Task: estimate the r2SCAN+rVV10//rev-vdW-DF2 result for the decomposition of surface-bound CH₂NH to surface-bound CH₂N and hydrogen adatom on Ir(111) (remark: the same calculation in rev-vdW-DF2 missed its lab check).
Answer: activation barrier from the adsorbed reactant 1.23 eV and energy of the transition state relative to the gas-phase reactant -0.95 eV

Q: What does optB88-vdW//rev-vdW-DF2 give for AlBrCl(a) → AlCl(a) + Br(a) on the Al-terminated (110) face of Al₃Ti (remark: the same calculation in rev-vdW-DF2 missed its lab check; the top lies below the separated reactants or products)?
A: The activation barrier from the adsorbed reactant is 0.29 eV.

Q: What does rev-vdW-DF2 give for the decomposition of surface-bound CH₃CHNCH₃ to surface-bound CH₃CNCH₃ and hydrogen adatom on Ru(101̄1) (remark: this method missed its lab check)?
A: The activation barrier from the adsorbed reactant is 0.08 eV and the energy of the transition state relative to the gas-phase reactant is -2.20 eV.

Task: estimate the rev-vdW-DF2 result for the decomposition of surface-bound CH₂CH₂OH to surface-bound CH₂CHOH and hydrogen adatom on Mo(110) (remark: this method missed its lab check).
Answer: activation barrier from the adsorbed reactant 0.31 eV

Task: estimate the optB88-vdW//rev-vdW-DF2 result for the reaction Rh(cod)(Cp)* → Rh(cyclo[CH2CH2CHCHCH2CHCHCH])(Cp)* + H* on Rh(111) precovered with 1.3 (Cp) per nm² (1.57 nm² cell, cod: 1,5-cyclooctadiene) (remark: the same calculation in rev-vdW-DF2 missed its lab check on clean surfaces' barriers).
Answer: activation barrier from the adsorbed reactant 0.64 eV and energy of the transition state less that on the clean surface, both relative to the gas 0.16 eV

Task: estimate the RPBE//rev-vdW-DF2 result for breakdown of W(CH₃)₃(CH) already adsorbed on tungsten (110) into W(CH₃)₂(CH)* and CH₃*.
Answer: activation barrier from the adsorbed reactant 0.23 eV